r2SCAN run on NiIrSn2 (Pmma) finished: interband ε2 (3 eV) = 11, interband ε2 (5 eV) = 9.2
r2SCAN run on La2Ni4Si3P (P4mm, no. 99) finished: interband ε2 (3 eV) = 11, interband ε2 (5 eV) = 10
r²SCAN+rVV10 run on Y8Si3PTe4 (R-3m, no. 166) finished: interband ε2 (3 eV) = 8.5, interband ε2 (5 eV) = 10
r2SCAN run on Sr2Cu9Al (Cmmm, no. 65) finished: interband ε2 (0.5 eV) = 82, interband ε2 (0.75 eV) = 45, interband ε2 (1 eV) = 28, interband ε2 (1.25 eV) = 18, interband ε2 (1.5 eV) = 14, interband ε2 (2 eV) = 8.3
r²SCAN+rVV10 run on YbPb2P2 (R-3m, no. 166) finished: interband ε2 (0.5 eV) = 14, interband ε2 (0.75 eV) = 26, interband ε2 (1 eV) = 14, interband ε2 (1.25 eV) = 5.1, interband ε2 (1.5 eV) = 5.6, interband ε2 (2 eV) = 11
r2SCAN run on Ca3Ag3Au2 (P-62m, no. 189) finished: interband ε2 (3 eV) = 4.4, interband ε2 (5 eV) = 3.5
r2SCAN run on Y2Pt4ZnAl3 (P-4m2, no. 115) finished: interband ε2 (3 eV) = 7.4, interband ε2 (5 eV) = 7.7
r²SCAN+rVV10 run on RbSn4S8 (C2/m, no. 12) finished: interband ε2 (0.5 eV) = 0.00, interband ε2 (0.75 eV) = 0.01, interband ε2 (1 eV) = 0.01, interband ε2 (1.25 eV) = 0.00, interband ε2 (1.5 eV) = 0.00, interband ε2 (2 eV) = 0.00
r2SCAN run on Ca6Ag5Zn (Cmmm, no. 65) finished: interband ε2 (3 eV) = 4.6, interband ε2 (5 eV) = 2.9
r²SCAN+rVV10 run on Rb3Ag2PdCl9 (P-3m1) finished: interband ε2 (3 eV) = 0.75, interband ε2 (5 eV) = 0.51
r²SCAN+U run on CaMn4O8 (R-3m, no. 166) finished: interband ε2 (3 eV) = 4.8, interband ε2 (5 eV) = 5.1
r2SCAN run on LaScGaAl (F-43m, no. 216) finished: interband ε2 (3 eV) = 15, interband ε2 (5 eV) = 3.9
r²SCAN+rVV10 run on Rh2Se (Cmcm, no. 63) finished: interband ε2 (3 eV) = 16, interband ε2 (5 eV) = 4.1
r2SCAN run on Y3Mg3CuZnAl (P-6, no. 174) finished: interband ε2 (0.5 eV) = 71, interband ε2 (0.75 eV) = 41, interband ε2 (1 eV) = 34, interband ε2 (1.25 eV) = 28, interband ε2 (1.5 eV) = 29, interband ε2 (2 eV) = 19
r2SCAN run on CaMg (Pm-3m, no. 221) finished: interband ε2 (0.5 eV) = 4.2, interband ε2 (0.75 eV) = 2.1, interband ε2 (1 eV) = 9.1, interband ε2 (1.25 eV) = 11, interband ε2 (1.5 eV) = 8.1, interband ε2 (2 eV) = 8.6
r2SCAN run on Nb2Fe3Rh (P6_3/mmc, no. 194) finished: interband ε2 (0.5 eV) = 133, interband ε2 (0.75 eV) = 92, interband ε2 (1 eV) = 56, interband ε2 (1.25 eV) = 45, interband ε2 (1.5 eV) = 39, interband ε2 (2 eV) = 28
r2SCAN run on SrNi2P4 (I4/mmm) finished: interband ε2 (0.5 eV) = 27, interband ε2 (0.75 eV) = 16, interband ε2 (1 eV) = 8.4, interband ε2 (1.25 eV) = 9.8, interband ε2 (1.5 eV) = 8.8, interband ε2 (2 eV) = 14
r2SCAN run on Mg2Rh12B7 (P-6, no. 174) finished: interband ε2 (3 eV) = 13, interband ε2 (5 eV) = 8.9
r2SCAN run on La2NiGe3 (Fmmm, no. 69) finished: interband ε2 (3 eV) = 13, interband ε2 (5 eV) = 9.1
r2SCAN run on YSc2ZrN4 (R3m, no. 160) finished: interband ε2 (0.5 eV) = 18, interband ε2 (0.75 eV) = 23, interband ε2 (1 eV) = 6.0, interband ε2 (1.25 eV) = 2.4, interband ε2 (1.5 eV) = 1.2, interband ε2 (2 eV) = 0.25
r2SCAN run on Ca3MgIn2 (P4/mmm, no. 123) finished: interband ε2 (3 eV) = 7.2, interband ε2 (5 eV) = 3.5
r2SCAN run on RhPdAl2 (P4/mmm, no. 123) finished: interband ε2 (3 eV) = 6.4, interband ε2 (5 eV) = 5.1
r2SCAN run on Zr5Ir6Zn (Immm, no. 71) finished: interband ε2 (3 eV) = 19, interband ε2 (5 eV) = 14
r2SCAN run on YZr2 (Cmcm, no. 63) finished: interband ε2 (3 eV) = 15, interband ε2 (5 eV) = 5.8